Calculations on interstitial nickel (Ni_i) diffusion in sinoite (Si2N2O) (path: the lowest for long-range travel along one line, charge +1) with DFT (r2SCAN) (remark: a rival form or path lies close; the supercell may bias an open shell's anisotropy; a doubtful electronic state; it may have changed its form; not checked against measurements) yield an Em at -2% biaxial (001) in-plane strain of 0.373 eV.